## La2Hf2O7 (Cmc21)
DFT-PBEsol results
mass per unit volume: 7.901 g/cm^3
avg. NN distance r_NN: 2.103 angstrom
a-axis length: 4.046 angstrom
unit cell dimension b: 27.20 angstrom
cell length c: 5.705 angstrom
average distance from the Hf site to its first coordination shell: 2.055 angstrom
experiment: La2Hf2O7 (pyrochlore, Fd-3m): density = 7.84 g/cm³

## GeSc₂Sb₂Te₇ (P3m1)
rev-vdW-DF2 results
mass per unit volume: 5.942 g/cm^3
avg. NN distance r_NN: 2.938 angstrom
a-axis length: 4.206 angstrom
cell length c: 23.70 angstrom
average nearest-neighbor distance at the 6-coordinate Sc site: 2.946 angstrom

## MoSeTe (P-6m2)
rev-vdW-DF2 results
mass per unit volume: 7.341 g/cm^3
avg. NN distance r_NN: 2.639 angstrom
a-axis length: 3.416 angstrom
cell length c: 13.54 angstrom
average nearest-neighbor distance at the 6-coordinate Mo site: 2.639 angstrom

## CSi₃O₈ (P3)
DFT-r2SCAN results
mass per unit volume: 2.357 g/cm^3
avg. NN distance r_NN: 1.509 angstrom
a-axis length: 4.699 angstrom
cell length c: 8.265 angstrom
average nearest-neighbor distance at the 4-coordinate C site: 1.384 angstrom